DFT results

Q: What does DFT-r2SCAN give for the (100) surface of CaHfIr (P4/nmm) (11.2 Å film)?
A: The surface energy is 1.3 J m-2.

Task: estimate the r²SCAN+rVV10 result for a neutral Ni vacancy in TiNiGe (P4/nmm) (24-atom cell).
Answer: electronic DOS in a window of about ±0.4 eV centered on the Fermi energy 0.540 states/eV per atom

Q: What does MS-PBEl give for Zn substituting for Ge in Sr2NiGe (R3m) (1 in 7)?
A: The electronic DOS in a window of about ±0.4 eV centered on the Fermi energy is 0.812 states/eV per atom.

Q: What does DFT-r2SCAN give for a Cd substitutional on In in lanthanum indium carbide (La6In2C) (#225) (sublattice concentration 1/8)?
A: The electronic DOS in a window of about ±0.4 eV centered on the Fermi energy is 0.959 states/eV per atom.